Simulation summary

Crystal, Symmetry, Functional, Result
ZrCrAs, P-62m, r2SCAN meta-GGA, Zr 4d electron count per atom (filled states) 3.3; E_F-referenced center of mass of the occupied Zr 4d partial DOS -2.46 eV; Cr 3d electron count per atom (filled states) 5.1; E_F-referenced center of mass of the occupied Cr 3d partial DOS -1.94 eV; As 4s electron count per atom (filled states) 1.5; E_F-referenced center of mass of the occupied As 4s partial DOS -12.30 eV
Au₈InPd₂, No. 12, r2SCAN meta-GGA, CIELAB lightness L* 82; a* (CIELAB colour) 1; b* (CIELAB color) 7; chroma C* 7